First-principles data

[B2GP-PLYP-D3(BJ)//ωB97X-D3(BJ)] the gas-phase dissociative ionization e⁻ + Pt(MeCp)Me3 → PtMe3 + MeCp⁺ + 2 e⁻ (remark: not checked against measurements; a ground state's spin is unsure): thermochemical reaction threshold ΔE(0 K) = 11.39 eV
[DFT (r2SCAN)] beta-Si3N4 [P63/m], Sb on Si's site, charge +1, atom: N with 2 Si at 1.73 to 1.74 Å and 1 Sb at 1.93 Å, 1.9 Å from the defect: ground-state q_Bader(N) = -2.01 e, Bader charge difference Δq of N (defective minus pristine crystal) = 0.30 e
[ωB97M-V//ωB97X-D3(BJ)] gas-phase dissociative ionization e⁻ + PCl2(NEt2) → PCl(NEt2) + Cl⁺ + 2 e⁻ (remark: not checked against measurements): thermochemical reaction threshold ΔE(0 K) = 16.56 eV
[r²SCAN+rVV10] α-cristobalite SiO2(101) with 4.9 single silanols per nm², C atom (in C3H11HfO3Si; bonded to 3 H and Si; one of 3 alike) of the adsorbed product of the step Hf-O-H* + SiMe3(NMe2) → Hf-O-SiMe3* + HNMe2 (earlier: HfCl4 binds at O-H and loses Cl as HCl, then H2O replaces the grafted group's Cl with OH, releasing HCl (three times)), coverage 0.61 per nm² (remark: the product may have lower forms): d_C-H = 1.09 Å, d_C-Si = 1.86 Å, vertical distance above the highest heavy atom of the adsorbate-free surface = 4.3 Å
[r²SCAN+rVV10] ferroelectric o-phase (Pca21) Hf0.5Zr0.5O2 (001) layer between two grounded Ti-terminated TiN (111) contacts, 8 cation planes thick, ordered alloy, rock-salt TiN strained to fit the film, abrupt single-domain model, polarization counted from cubic fluorite, with 1/2 O removed for each outermost cation at its top interface, polarized away from the top interface, at the interface that the polarization points away from (remark: not checked against measurements; the film became distorted at an interface): areal density of Hf(film)–Ti(electrode) contacts = 13.9 per nm², closest Hf(film)···Ti(electrode) contact = 2.92 Å, mean contact distance d(Hf_film–Ti_electrode) = 3.40 Å
[DD-PBE0 on HSE06 geometries] Si, V_Si, charge +1, spin 1/2, about D2d symmetry, nucleus: Si with 4 Si at 2.35 to 2.41 Å, 2.39 Å from the atom with the most spin, mean of 4 alike (remark: the ground state is unsure; may not be the lowest state of this charge; not fully relaxed; not the lowest state that a search found): Voronoi spin population of the atom = 0.000 electrons
[optB88-vdW//r²SCAN+rVV10] bare (0001) face of ruthenium, reaction SiMe3(NHSiMe3) → hmds* + H* (by N-H scission; SiMe3(NHSiMe3) = hexamethyldisilazane), lateral cell area: 1.01 nm² (remark: not checked against measurements): reaction energy with the products still adsorbed and the surface annealed, referenced to the separated reactants = -0.56 eV
[ωB97M-V//ωB97X-D3(BJ)] the gas-phase dissociation GeH3(SMe)⁺ → GeH3⁺ + SMe (remark: not checked against measurements): E_diss at 0 K = 2.31 eV
[RPBE//rev-vdW-DF2] the reaction cyclo[CCHCHCHCH]* → cyclo[CCCHCHCH]* + H* on Al/Sc-terminated Al3Sc(111) (remark: not checked against measurements): ΔE of reaction with adsorbates at infinite separation = 0.02 eV
[HSE06 on r²SCAN geometries] non-crystalline In-Zn oxide of metal composition In:Zn = 1:1, Zn atom (bonded to 4 O at 1.91 to 2.11 Å), defect-free quenched configuration #1 (remark: such values missed their lab check; a learned potential made the glass): QCC C_Q for Zn-67 = 29.9 MHz
[r²SCAN+rVV10] adsorbate-free Mo (110) facet, surface Mo atom (bonded to 10 Mo, and to N of the adsorbate; 0.1 Å above the adsorbate-free surface's top heavy atom) beside intact adsorbed pyrrole, coverage = 0.89/nm2: minimum Mo–Mo bond length = 2.67 Å, Mo-Mo bond length (max) = 3.21 Å, r(Mo_surf–N_ads) = 2.20 Å
[rev-vdW-DF2] H2S adsorbed on bare Ta(110), coverage 0.81 per nm², reacted: split into S (on Ta) and 2 × H (on Ta), 2 S-H bonds opened (remark: the same calculation in r2SCAN+rVV10 missed its lab check; other products may be lower): E_ads for reactive adsorption from the gas phase (negative if exothermic) = -5.45 eV
[a collision-limit estimate on r²SCAN-D4//PBE0-D3(BJ)] gas-phase reaction W(iBu)Cl5 → WCl5 + iBu (remark: not checked against measurements; spin-orbit coupling is treated only roughly): log10 of the upper-bound first-order rate constant (s⁻¹) in the high-pressure limit at 200 °C = 10.9, log10 of the upper-bound first-order rate constant (s⁻¹) in the high-pressure limit at 300 °C = 12.6
[DFT (r2SCAN)] Ir-for-Ta substitution in amorphous Ta4N, averaged over sites (remark: not checked against measurements; a learned potential made the glass; sites were chosen for an easy hop of the host's atom): binding energy with an adjacent tantalum vacancy, positive when binding is favorable = -0.08 eV, migration barrier into a neighboring Ta vacancy = 1.85 eV, vacancy-hop activation energy relative to Ta self-diffusion (migration barrier difference minus binding energy) = 1.02 eV
[hybrid DFT (HSE06)] InGaZnO4 (indium gallium zinc oxide) [#10], Ga_Zn-V_Zn associate, Ga and Zn ordered in rows, charge 0, spin 1/2, about Cs symmetry, nucleus: In with 6 O at 2.14 to 2.22 Å, 3.98 Å from the atom with the most spin (remark: this charge is never the stable one): indium-115 quadrupole coupling constant eQV_zz/h = 155 MHz, asymmetry parameter η = 0.60, Voronoi spin population of the atom = 0.000 electrons
[PBE0-D3(BJ)] gas-phase reaction AsEt3 → AsEt2 + Et: As-C bond distance to the departing ligand in the reactant complex = 1.973 Å, total Wiberg-Mayer bond order to the dissociating ligand = 0.96, relaxed force constant of the dissociating bond = 236 N/m, QTAIM charge of the leaving ligand in the reactant = -0.28 e, electronic bond dissociation energy without fragment relaxation = 299 kJ/mol
[hybrid DFT (HSE06)] α-Al2O3 [R-3c], interstitial N, charge 0, spin 1/2, about C1 symmetry, nucleus: O with 4 Al at 1.81 to 2.04 Å, 3.3 Å from the atom with the most spin: ¹⁷O isotropic hyperfine coupling constant = -12.9 MHz, ¹⁷O dipolar hyperfine coupling T (A∥ = a_iso + 2T) = -4.94 MHz, nuclear quadrupole coupling constant of ¹⁷O = 3.41 MHz, asymmetry parameter η = 0.08, Voronoi spin population of the atom = 0.026 electrons, site-projected net spin of s character (PAW sphere) = 0.002 electrons
[B2GP-PLYP-D3(BJ)//ωB97X-D3(BJ)] the gas-phase ion-pair formation e⁻ + SiHFClBr → SiFClBr⁺ + H⁻ + e⁻ (remark: not checked against measurements): thermochemical reaction threshold ΔE(0 K) = 11.35 eV
[DFT (r2SCAN)] zinc blende Ga0.75Sc0.25N with Gd on 12.5% of the cation sites, stress-free, one quasi-random Ga30Sc12Gd6N48 cell (remark: not checked against measurements): a-axis lattice parameter = 4.694 Å
[PBEsol (partly with r²SCAN force constants) + T-matrix and Boltzmann transport] GaP (gallium phosphide), Si_Ga, defects of charge +1 at 1 × 10²⁰ cm⁻³, no scattering by free electrons or holes (remark: the same calculation in r2SCAN missed its lab check on dopants that give free carriers; the defect's scattering is probably a little low): mean phonon relaxation rate due to defect scattering at 0.5 THz = 0.0049 ns⁻¹, mean phonon relaxation rate due to defect scattering at 1 THz = 0.089 ns⁻¹, mean phonon relaxation rate due to defect scattering at 1.5 THz = 0.57 ns⁻¹, mean phonon relaxation rate due to defect scattering at 2 THz = 2.8 ns⁻¹, mean phonon relaxation rate due to defect scattering at 3 THz = 31 ns⁻¹
[PBEsol + defect scattering theory] Au [Fm-3m], Zr on Au's site: specific residual resistivity (dilute limit) = 11.9 μΩ cm per at.%
[r²SCAN+rVV10] 3-atom Cu cluster on the bare GaAs(110) surface, lowest-lying isomer found, unreacted with the support (remark: this method missed its lab check): per-atom dissociation energy of the supported cluster into isolated adatoms = 0.50 eV, excess energy per atom relative to the bulk metal = 1.17 eV, mean adsorption energy per atom relative to free atoms (positive = exothermic) = 2.97 eV
[HSE06 ΔSCF] relaxed Si0.75Ge0.25(001) capped with SiO2, mean line of the regular Si atoms inside the amorphous SiO2 in a stack (remark: one small model of the interface; the alloy is an ordered stand-in; includes this model's interface dipole): energy separation between the Si 2p core level and the Si0.75Ge0.25 VBM, after calibration to one experimental XPS peak = 103.62 eV
[scalar-relativistic PBE0] isolated neutral Be–I diatomic system, lowest state found, referenced to the free atoms (remark: not checked against measurements): pair interaction energy at an interatomic distance of 0.125 Å = 9670.8 eV, pair interaction energy at an interatomic distance of 0.15 Å = 7064.4 eV, pair interaction energy at an interatomic distance of 0.2 Å = 4170.5 eV, pair interaction energy at an interatomic distance of 0.25 Å = 2630.3 eV, pair interaction energy at an interatomic distance of 0.35 Å = 1205.7 eV, pair interaction energy at an interatomic distance of 0.4 Å = 871.9 eV